Computed values

crystal, symmetry, method, result
orthorhombic NpI2Cl3, "Imm2, orthorhombic", r2SCAN+rVV10, distance between the nearest neptunium and chlorine atoms 2.47 Å; distance between the nearest neptunium and iodine atoms 2.87 Å
Y2RuPdGa4, Amm2, DFT-r2SCAN, theoretical bandgap 0.00 eV
orthorhombic Au5Pd6As, "Immm, orthorhombic", DFT-r2SCAN, absorptive part of the interband relative permittivity at 3 eV 10; absorptive part of the interband relative permittivity at 5 eV 6.3
monoclinic CrScNa2S4, "P2/m, monoclinic", DFT-r2SCAN, Bader partial charge averaged over Na sites 0.86 e; Bader partial charge averaged over Sc sites 1.88 e; Bader partial charge averaged over Cr sites 1.44 e; Bader partial charge averaged over S sites -1.26 e
monoclinic AuLiP2, "Cc, monoclinic", r2SCAN shifted to the HSE06 gap, theoretical optical absorption onset relative to E_g 0.44 eV; direct optical absorption onset E_onset at 10 μm⁻¹ 1.72 eV; direct optical absorption coefficient α at λ = 589 nm 19 per μm; maximum theoretical PV efficiency for a 0.5-micrometer-thick absorber (direct absorption only) 15.2 %
trigonal IrRhSrO6, "P312, trigonal", DFT-r2SCAN, Pugh's ratio B/G 2.59; longitudinal wave speed c_L 4.97 km s⁻¹; speed of sound (transverse waves) 2.51 km s⁻¹; average speed of sound 2.81 km s⁻¹; θ_Debye 348 K; minimal lattice thermal conductivity (k_min) 0.96 W m⁻¹ K⁻¹
Li3Mn2US6, C2/m, DFT-r2SCAN, magnitude of the spin contribution to the manganese magnetic moment in the presence of SOC 4.31 Bohr magnetons; magnitude of the spin contribution to the uranium magnetic moment in the presence of SOC 1.09 Bohr magnetons
monoclinic Ba2AgB2O6, "C2/m, monoclinic", DFT-r2SCAN, volume per atom 14.3 Å^3/atom
triclinic C9H6FeO8, "P-1, triclinic", r2SCAN+rVV10, O 2p orbital occupancy per atom 4.4; DOS-weighted average of E − E_VBM over occupied O 2p states -5.65 eV
SrPdIn2Sn, I4mm, DFT-r2SCAN, small-sphere absorption in water over the 400–700 nm range 15 μm²/μm³; small-sphere absorption in water over the 700–1350 nm range 6.4 μm²/μm³
rhombohedral PbCaNa2Br6, "R3, rhombohedral", r2SCAN+rVV10, average electron effective mass 1.40 m₀
triclinic VP2O7, "P-1, triclinic", DFT-HSE06, theoretical direct band gap 2.96 eV